Computed values

wurtzite GaN, $\mathrm{Au_{i}}$, charge 0, spin 1/2, about C1 symmetry, nucleus: Ga with 4 N at 1.93 to 1.95 Å, 4.92 Å from the atom with the most spin; DD-PBE0 on HSE06 geometries; quadrupole coupling eQVzz/h of ⁶⁹Ga 2.72 MHz; net spin on the atom (in its Voronoi cell) 0.011 electrons